DFT results

bare monoclinic ZrO2(-111), surface Zr atom (bonded to 6 O, and to F of the adsorbate; 1.3 Å below the adsorbate-free surface's top heavy atom) beside reacted SiMe3F (split into C3H9Si (on O) and F (on Zr)), coverage 0.75 per nm²
functional: PBEsol ΔSCF on r2SCAN+rVV10 geometries
remark: its lab check passed, but had no case like this; its calibration, in a metal, may not carry over; other products may be lower; less sure for a transition metal in a compound
core-level Zr 3d5/2 binding energy (from the vacuum level of the adsorbate-free surface, calibrated to one measured line): 186.54 eV